{"formula": "hydroxylated m-HfO2(-111) with terminal and bridging OH coverages of 2.3 and 2.3 nm⁻²", "case": "surface Hf atom (bonded to 6 O, and to O of the adsorbate; 1.8 Å below the adsorbate-free surface's top heavy atom) beside the adsorbed product of the step O-SiH2(NEt2)* + H2O → O-SiH2(OH)* + HNEt2 (earlier: SiH2(NEt2)2 binds at O-H and loses NEt2 as HNEt2), coverage 0.76 per nm²", "xc": "PBEsol ΔSCF on r2SCAN+rVV10 geometries", "remark": "its lab check passed, but had no case like this; the product may have lower forms; less sure for a transition metal in a compound", "Hf 4f7/2 core-level shift with respect to the substrate line [eV]": 0.14}